Calculated properties

- Bi adatom on a freestanding h-BN monolayer: HSE06 (remark: lacks dispersion, which matters here; such sites, shapes and spins missed their lab check) d_min(Bi–B) in charge state 0 4.36 Å, Bader charge of the Bi atom in charge state 0 0.02 e